Simulation summary

TlSb2O6 [P-31m, #162]; r2SCAN+rVV10, from the Fermi surface; mean plasma frequency: 2.59 eV
MgBeSe2 [I-42d, #122], temperature: 300, grain: 20, mass of: Be, mass: 24.3; Boltzmann equation in r2SCAN, with Be's mass set to 24.3; mean lattice thermal conductivity at 300 K by the Boltzmann equation in r2SCAN, with one element's mass changed: 17.14 W/(m K); lattice thermal conductivity in its best direction at 300 K by the Boltzmann equation in r2SCAN, with one element's mass changed: 17.75 W/(m K); lattice thermal conductivity in its worst direction at 300 K by the Boltzmann equation in r2SCAN, with one element's mass changed: 15.93 W/(m K); ratio of the best direction's lattice thermal conductivity to the worst's at 300 K by the Boltzmann equation in r2SCAN, with one element's mass changed: 1.11; mean lattice thermal conductivity with one isotope of each element at 300 K by the Boltzmann equation in r2SCAN, with one element's mass changed: 18.46 W/(m K); mean width of the phonons, as a share of their frequency, at 300 K by the Boltzmann equation in r2SCAN, with one element's mass changed: 0.63 %
TeS [P3221, #154]; r2SCAN; electronic permittivity by r2SCAN: 10.32
CaHg2Sb2 [I41/amd, #141], temperature: 300; Boltzmann equation in PET-MAD, on a structure that the potential relaxed and DFT didn't; mean lattice thermal conductivity at 300 K by the Boltzmann equation in a learned potential: 0.44 W/(m K); lattice thermal conductivity in its best direction at 300 K by the Boltzmann equation in a learned potential: 0.52 W/(m K); lattice thermal conductivity in its worst direction at 300 K by the Boltzmann equation in a learned potential: 0.29 W/(m K); ratio of the best direction's lattice thermal conductivity to the worst's at 300 K by the Boltzmann equation in a learned potential: 1.80; mean lattice thermal conductivity with one isotope of each element at 300 K by the Boltzmann equation in a learned potential: 0.44 W/(m K); mean width of the phonons, as a share of their frequency, at 300 K by the Boltzmann equation in a learned potential: 7.44 %
Al2SiO5 [Pnnm], temperature: 300; r2SCAN; lattice thermal conductivity along c at 300 K by the Boltzmann equation in r2SCAN: 14.97 W/(m K) [experiment: thermal conductivity 7.57 W/(m K) (andalusite, 298 K, natural)]
KNaMg2H2F4 [Immm, #71]; HSE06; computed least direct gap: 6.92 eV
Ca8Pd [Fm-3m]; r2SCAN; least plasma energy over polarisations: 3.44 eV; ratio of the second-greatest to the greatest of the three principal plasma energies: 1; share of sunlight that a flat surface absorbs: 25 %; transmittance of daylight through a film 10 nm thick: 65 %; plasmonic quality −ε1/ε2 at 633 nm: 2.14; reflectance at 633 nm: 78 %
Al6TeO12 [R-3, #148], temperature: 300; HSE06; lattice thermal conductivity along c at 300 K by the Boltzmann equation in HSE06: 23.30 W/(m K)
Ag2BeGeTe4 [I-4, #82], temperature: 300; Boltzmann equation in r2SCAN+rVV10; mean lattice thermal conductivity at 300 K by the Boltzmann equation in r2SCAN: 1.61 W/(m K); lattice thermal conductivity in its worst direction at 300 K by the Boltzmann equation in r2SCAN: 1.39 W/(m K); ratio of the best direction's lattice thermal conductivity to the worst's at 300 K by the Boltzmann equation in r2SCAN: 1.24; mean width of the phonons, as a share of their frequency, at 300 K by the Boltzmann equation in r2SCAN: 2.88 %; share of the lattice thermal conductivity that is tunnelling between modes at 300 K by the Boltzmann equation in r2SCAN: 5.10 %
Fe3CoNi4 [I4/mmm, #139]; r2SCAN; largest atomic moment: 3.01 μB; magnetisation: 1.75 T; size of the spin polarisation at Fermi level: 41 %; lead of parallel spins over the best other order: 138 meV per magnetic atom
UMo6S8 [R-3, #148]; HSE06; formation energy: -1.03 eV per atom
Sm8Si4O14Te5Se [I41/amd]; r2SCANh (remark: 4f levels left out); computed band gap with spin-orbit coupling: 2.63 eV
ErHg2In [Fm-3m, #225]; LDA (remark: 4f moments left out); net magnetic moment: 0.00 μB per atom
CaMgNi4 [F-43m]; r2SCAN; largest atomic moment: 0.39 μB; magnetisation: 0.19 T; size of the spin polarisation at Fermi level: 46 %; lead of parallel spins over the best other order: 9 meV per magnetic atom
BaNd2MnSeS4 [I4/mcm]; r2SCAN (remark: 4f moments left out); largest atomic moment: 4.01 μB; magnetisation: 0.00 T; lead of parallel spins over the best other order: -29 meV per magnetic atom
AlNb3O6 [P6322], (0001) surface; r2SCAN; surface energy: 1.53 J/m²